Simulation summary

With r²SCAN with HSE06's opening, we obtain for amorphous SiO₂/largely crystalline HfO₂ with a mixed oxide layer of 50% Rb and 50% Ta (remark: a learned potential made the glass) a calculated Eg(slab) of 4.634 eV.

With r²SCAN with HSE06's opening, we obtain for amorphous SiO₂/largely crystalline HfO₂ with a mixed oxide layer of 50% Ba and 50% Mg (remark: a learned potential made the glass) a calculated Eg(slab) of 4.820 eV.

Calculations on amorphous SiO₂/largely crystalline HfO₂ with a mixed oxide layer of 75% Bi and 25% La with r²SCAN with HSE06's opening (remark: a learned potential made the glass) yield a calculated Eg(slab) of 4.131 eV.

Calculations on amorphous SiO₂/largely crystalline HfO₂ with a mixed oxide layer of 75% W and 25% Ce with r²SCAN with HSE06's opening (remark: a learned potential made the glass) yield a calculated Eg(slab) of 2.736 eV.